First-principles data

1. K3H(CO3) (space group No. 167), (10-14) surface: r2SCAN+rVV10 VBM depth below vacuum 3.1 eV